DFT results

| compound | symmetry | case | functional | remark | result |
|---|---|---|---|---|---|
| monoclinic Ga4Pd4Y3 | #12 | neutral Ga-on-Pd antisite (9-fold site), simulation box of 33 atoms | BEEF-vdW | doubtful: the average over energy may be far from the value at the Fermi level itself, and can even change the other way | density of states within about 0.4 eV of the Fermi level 0.560 states/eV per atom |
| AuAgIn | I4mm | (110) surface, 7.6 Å film | PBEsol | - | density of states within about 0.2 eV of the Fermi level 0.396 states/eV per atom |
| orthorhombic Au3In2Sb | #63 | - | PET-OMat-S (machine-learned potential) | without LO-TO splitting | highest zone-center phonon 161 cm⁻¹ |
| SrCuF4 | I4/mcm | S substituting for F, 1 in 16 | r2SCAN | - | substitution energy 4.87 eV |
| (110)-oriented cubic GaMn2Zn surface | #225 | film 6.2 angstroms in thickness | HSE06 | - | calculated band gap 0.00 eV |
| (11-20)-oriented rhombohedral Co3Fe2Ni2 surface | #160 | film 4.9 angstroms in thickness | EAM (force field) | - | surface energy 2.06 J/m² |
| monoclinic As3Cd3Pb2Sb3Sn | #8 | - | PBEsol | - | volume 31.7 Å³ per atom |
| ZrFeSb | P63mc | (11-20) surface, 10.8 Å film | PBEsol | doubtful | work function 4.12 eV |
| monoclinic AgO6Sr5 | #12 | neutral O monovacancy (site 1 of 2), 36-atom supercell, referenced to the pure elements | SevenNet-l3i5 (machine-learned potential) | - | formation energy 1.91 eV |
| (001)-oriented orthorhombic Rh2V surface | #62 | film 15.3 angstroms in thickness | HSE06 | - | work function 4.39 eV |
| rhombohedral Hf2PSe2 | #166 | Zr dopant on a Hf site, site fraction 1/14 | rVV10 | - | density of states within about 0.4 eV of the Fermi level 0.302 states/eV per atom |
| (100)-oriented tetragonal BaIrZr surface | #129 | film 14.0 angstroms in thickness | LDA | - | density of states within about 0.2 eV of the Fermi level 1.116 states/eV per atom |
| Pb7S4Se3 | P1 | As substituting for Se (site 2 of 3), 1 in 6 | HSE06 | doubtful: it includes the strain energy of another functional's geometry | substitution energy 1.54 eV |
| L12 Rh3Ta | - | Mg dopant on a Ta site, site fraction 1/8 | r²SCAN+SOC | - | substitution energy 1.46 eV |
| 3R-CuInO2 | - | S dopant on an O site, site fraction 1/14 | B3PW91 | - | calculated widest gap near the Fermi level 2.102 eV; calculated gap between filled and empty levels 2.102 eV |
| (100)-oriented monoclinic Au2Cu4Pt3 surface | #12 | film 12.0 angstroms in thickness | HSE06 | - | work function 4.74 eV |